Simulation summary

MS1 gives Mg₂ScPd₉ (R3̄m) (remark: doubtful: it includes the strain energy of another functional's geometry) a formation energy from the elements of -0.44 eV atom⁻¹.
revTPSS gives Ga5AlN4P2 (R3) (remark: doubtful: it includes the strain energy of another functional's geometry) a formation energy from the elements of -0.36 eV atom⁻¹.
rev-vdW-DF2 gives ZrSeTe (P1) a formation energy from the elements of -1.12 eV atom⁻¹.
MACE-MPA-0 (machine-learned potential) gives Ag4Sn (R-3m) a formation energy from the elements of 0.06 eV atom⁻¹.
BEEF-vdW predicts that Ta₈Ru₃Cd (P4/mmm) has a formation energy from the elements of -0.10 eV atom⁻¹.
DFT-PBEsol predicts that Ti₂TaNbC₃ (Cm) has a formation energy from the elements of -0.81 eV atom⁻¹.
DFT (LDA) gives tungsten diselenide (WSe₂) (P2₁/m) (remark: doubtful: it includes the strain energy of another functional's geometry) a formation energy from the elements of -0.45 eV atom⁻¹. Measurements on WSe2 (P63/mmc) find a formation enthalpy of -185.5 kJ/mol (powder, 298.15 K, fluorine combustion calorimetry).
PET-MAD-S 1.6 (machine-learned potential) gives NbWS₄ (R3m) (remark: doubtful: it includes the strain energy of another functional's geometry) a formation energy from the elements of -1.07 eV atom⁻¹.
SG4 gives In₄NP₂As (P3m1) a formation energy from the elements of 0.04 eV atom⁻¹.
mBEEF gives Mo₃S₄Te₂ (P3̄m1) (remark: doubtful: it includes the strain energy of another functional's geometry) a formation energy from the elements of -0.39 eV atom⁻¹.
DFT-r2SCAN gives Y₅S₇ (C2/m) a formation energy from the elements of -2.43 eV atom⁻¹.
DFT-PBEsol predicts that Co₃NiCu₂ (Amm2) has a formation energy from the elements of 0.12 eV atom⁻¹.
RPA@PBEsol gives Fe3N2 (I4/mmm) (spins ferromagnetic) (remark: doubtful: it includes the strain energy of another functional's geometry) a formation energy from the elements of 0.12 eV atom⁻¹.
DFT-PBEsol predicts that ZnHfO3 (Pnma) has a formation energy from the elements of -2.69 eV atom⁻¹.
DFT-PBEsol gives Ba₂ScAuO₆ (Fm3̄m) a formation energy from the elements of -2.19 eV atom⁻¹.
DFT-PBEsol gives RuIrO₄ (Pmn2₁) a formation energy from the elements of -1.03 eV atom⁻¹.
DFT-PBEsol gives Ir₄HgGa₃ (P4/mmm) a formation energy from the elements of -0.14 eV atom⁻¹.
DFT-PBEsol predicts that KGaS2 (I-42d) has a formation energy from the elements of -1.02 eV atom⁻¹.
DFT-PBEsol predicts that ZnInSbTe (R3m) has a formation energy from the elements of -0.20 eV atom⁻¹.
vdW-DF2 predicts that BeZnSnGeP₄ (Ama2) (remark: doubtful: it includes the strain energy of another functional's geometry) has a formation energy from the elements of -0.17 eV atom⁻¹.
BEEF-vdW predicts that Hf₂ZrNi₄Ge₂Si₂ (Immm) has a formation energy from the elements of -0.78 eV atom⁻¹.
DFT-PBEsol gives WMn₂AlB₄ (Pmmm) a formation energy from the elements of -0.41 eV atom⁻¹.
DFT-r2SCAN gives Al4SiO4 (Cmc21) a formation energy from the elements of -2.31 eV atom⁻¹.
DFT-HSE06 predicts that Hf₃Ni (Cmcm) (remark: doubtful: it includes the strain energy of another functional's geometry) has a formation energy from the elements of -0.21 eV atom⁻¹.